Formula; Symmetry; System; Method; Remark; Result
cubic cobalt disilicide; No. 225; silicon-site lithium, rich limits from the elemental reference phases or the onset of spontaneous vacancy formation, neglecting secondary compound phases; optB86b-vdW on r2SCAN geometries; not checked against measurements; "dissolution energy of Li from bulk Li (Co-rich) 0.65 eV; dissolution energy of Li from bulk Li (Si-rich) 1.32 eV"
amorphous carbon-doped silicon oxide (SiCOH) with a methyl/Si molar ratio of one third (represented by Si₃₀C₁₀O₅₅H₃₀); -; one He atom, min.-energy site, 1 cell, d(center–nearest atom) = 2.87 Å in pristine glass, min. contact d(He···H) = 2.88 Å; PBE0-D3(BJ) on r2SCAN+rVV10 geometries; "not checked against measurements; the glass is a bond-switching model"; incorporation energy relative to the isolated gas species (negative if bound) -0.05 eV
cubic ruthenium aluminide; No. 221; aluminum-site iron; optB86b-vdW on r2SCAN geometries; not checked against measurements; defect formation energy of dissolved Fe, chemical potentials fixed by bulk Fe and bulk Al 1.34 eV
an extra Al atom in amorphous Al2O3; -; charge +3, Fermi level at mid-gap, mean over cells' lowest sites; HSE06 on r2SCAN geometries; "not checked against measurements; a learned potential made the glass"; solution energy relative to an isolated Al atom -6.30 eV
Al_i in a-SiN:H ([H] = 20 at.%); -; q = 0, ensemble mean over amorphous models, lowest-energy site in each; PBEsol on r2SCAN geometries; "not checked against measurements; the glass is a bond-switching model; an electronic state is unsure; charge or spin leaves the guest in some cells; the guest binds to a flaw of the glass in some cells"; "solution energy with respect to elemental bulk Al 0.39 eV; solution energy relative to an isolated Al atom -3.42 eV"
tetragonal tungsten disilicide; No. 139; tungsten-site platinum; optB86b-vdW on r2SCAN geometries; "not checked against measurements; may not be converged with the cell's size"; defect formation energy of dissolved Pt, chemical potentials fixed by bulk Pt and bulk W 1.85 eV
amorphous Si₄₀O₄₀N₁₈C₁₀H₁₄ cell representing SiOCN with 11 at.% H; -; one HCl molecule, min.-energy site, 1 cell, d(center–nearest atom) = 2.77 Å in pristine glass, min. contact d(H···O) = 1.99 Å; r2SCAN+rVV10; "not checked against measurements; the glass is a bond-switching model; for the intact gas, which may also react with the glass"; "incorporation energy relative to the isolated gas species (negative if bound) -0.56 eV; ZPE correction to the solution energy 0.05 eV"
phosphosilicate glass with one P to eight Si (modelled as Si32P4O74); -; one Kr atom, at one cell's lowest site, centred 3.26 Å from the nearest atom of the undisturbed glass, closest contact Kr to O 3.29 Å; rev-vdW-DF2 on r2SCAN+rVV10 geometries; "not checked against measurements; the glass is a bond-switching model"; incorporation energy relative to the isolated gas species (negative if bound) -0.30 eV